{"formula": "tapiolite-(Mn) (manganese tantalate)", "xc": "r²SCANh", "magnetic moment [μB per atom]": 0.00}
{"formula": "Zn3H2O2", "sg": "P-4m2, #115", "xc": "DFT (r2SCAN)", "volume [Å³ per atom]": 11.3}
{"formula": "Mg3NiO4", "sg": "Cmcm, #63", "xc": "r²SCAN+U", "density [g/cm³]": 3.71, "energy above competing phases [meV/atom]": 107}
{"formula": "SrCa2ONF", "sg": "Pnma, #62", "xc": "hybrid DFT (HSE06)", "volume [Å³ per atom]": 15.9}